DFT results

Calculations on the (0001) surface of Pd2SnSe3 (P-3m1) (15.0 Å film) with HISS yield a WF of 4.72 eV.

With PBEsol, we obtain for a (010) slab of platinum nickel germanide (PtNiGe2) (P2_1/m, #11) (t_film = 9.0 Å) a WF of 4.86 eV.

With HSE06, we obtain for a (11-20) slab of zirconium titanium vanadium nitride (ZrTi2VN4) (R-3m, #166) (t_film = 4.5 Å) a WF of 3.08 eV.

Calculations on a (100) slab of hafnium ruthenium nickel silicide (HfRuNiSi2) (I-4m2, #119) (t_film = 5.7 Å) with PBEsol yield a WF of 4.61 eV.

Calculations on a (10-10) film of Sr2Cu3Al6 (about 13 Å thick (on the ordered crystal's own axes), with Ag for the outermost Cu) with HSE06 yield a WF of 3.11 eV.

Calculations on a (10-11) film of Cr2Pd2C (about 7 Å thick (on the ordered crystal's own axes), with Fe for the outermost Cr) with HSE06 (remark: doubtful) yield a WF of 4.63 eV.

Calculations on a (11-20) slab of zirconium carbide (Zr3C2) (R-3m, #166) (t_film = 6.6 Å) with r2SCAN+SOC yield a WF of 3.02 eV.

With optPBE-vdW, we obtain for a (11-20) slab of niobium gallium nitride (Nb2GaN) (P6_3/mmc, #194) (t_film = 7.8 Å) a WF of 3.94 eV.

Calculations on a (001) slab of cobalt gallium selenide (Co4GaSe8) (F-43m, #216) (t_film = 15.0 Å) with HSE06 yield a WF of 5.73 eV.

With PBEsol, we obtain for a (110) slab of Ti5Ru intermetallic (P4/mmm, #123) (t_film = 8.5 Å) a WF of 4.22 eV.

With r2SCAN, we obtain for a (110) slab of Y3Cu intermetallic (P4/mmm, #123) (t_film = 7.3 Å) a WF of 2.93 eV.

With r2SCAN, we obtain for a thin (110)-oriented layer of CoPt2Cu intermetallic (roughly 8 angstroms thick) a WF of 5.09 eV.

With r2SCAN, we obtain for the point defect Te_I in a sheet of AcFI2 (1-in-18 replacement) a WF of 6.08 eV.

With PBEsol, we obtain for a (010) slab of molybdenum nitride (Mo2N3) (Cm, #8) (t_film = 8.5 Å) a WF of 4.23 eV.

With PBEsol, we obtain for the (010) surface of Zr3Ru2Si4 (C2/m) (4.0 Å film) a WF of 4.36 eV.

Calculations on a (100) slab of WNi3 intermetallic (I4/mmm, #139) (t_film = 7.1 Å) with PBEsol yield a WF of 5.03 eV.

With PBEsol, we obtain for a (10-10) slab of magnesium nickel phosphide (Mg2Ni3P) (P6_3/mmc, #194) (t_film = 8.5 Å) a WF of 4.10 eV.

With PBEsol, we obtain for a thin (10-10)-oriented layer of WRu5 intermetallic (t_film ≈ 8 Å, surface ∥ parent {11-20}_hex) a WF of 4.53 eV.

With r2SCAN+SOC, we obtain for a (010) slab of Pd2Cu3Ga8 intermetallic (Cmmm, #65) (t_film = 6.1 Å) a WF of 4.54 eV.

Calculations on the (10-10) surface of Sc4RhCu2Ga (R-3m) (5.3 Å film) with BLYP yield a WF of 2.57 eV.

With r2SCAN, we obtain for a (010) slab of V5Ni intermetallic (Cmmm, #65) (t_film = 18.1 Å) a WF of 4.74 eV.

Calculations on a (101) slab of Nb2Cu intermetallic (I4/mcm, #140) (t_film = 5.7 Å) with v2-sregTM yield a WF of 4.17 eV.

With r2SCAN, we obtain for a (110) slab of Co4PtNi intermetallic (Pmm2, #25) (t_film = 4.1 Å) a WF of 4.99 eV.

With HISS, we obtain for a (0001) slab of Ta3Mo4 intermetallic (R-3m, #166) (t_film = 19.5 Å) a WF of 3.91 eV.

With r2SCAN+D3(BJ), we obtain for a 2D form of Mo4ReS8Se2 (Cm, #8) (number of layers: 1) a WF of 4.12 eV.

With BEEF-vdW, we obtain for a (100) film of Sr6MgAg (about 9 Å thick ({110} on the underlying tetragonal axes), with In for the outermost Mg) a WF of 2.88 eV.

With r2SCAN, we obtain for the (100) surface of LaNi2BiAs (P4/nmm) (8.8 Å film) (remark: doubtful: the cells may differ in a second way, such as a distortion that only some of them made, so their differences needn't come from the stated change) a WF of 3.95 eV.

Calculations on a thin (0001)-oriented layer of Rh2Ni3 intermetallic (parent-cubic {111} orientation, thickness of about 10 Å, with replacement of the outermost nickel by copper) with PBEsol+SOC yield a WF of 5.07 eV.

Calculations on the (110) surface of V3PN (Cmcm) (8.8 Å film) with PBEsol yield a WF of 3.97 eV.

With r2SCAN, we obtain for a (110) slab of BaSrPt intermetallic (F-43m, #216) (t_film = 5.3 Å) a WF of 2.39 eV.

With r2SCAN, we obtain for a (11-20) slab of RuNi intermetallic (P3m1, #156) (t_film = 5.3 Å) a WF of 4.43 eV.

With HSE06, we obtain for a (10-10) slab of Mn5Rh intermetallic (P-62m, #189) (t_film = 11.3 Å) a WF of 4.46 eV.